Calculations on gaseous V(NEtMe) (name: (ethylmethylamido)vanadium) with binary-encounter-Bethe (BEB) theory on G0W0 levels//ωB97X-D3(BJ) (remark: not checked against measurements) yield a peak value of the total electron ionisation cross-section Q_ion of 17.3 Å² and an electron kinetic energy at the ionisation cross-section peak (E_peak) of 70 eV.
With binary-encounter-Bethe (BEB) theory on G0W0 levels//ωB97X-D3(BJ), we obtain for gaseous TiMeF3 (name: trifluoro(methyl)titanium) (remark: not checked against measurements) a peak value of the total electron ionisation cross-section Q_ion of 9.69 Å² and an electron kinetic energy at the ionisation cross-section peak (E_peak) of 102 eV.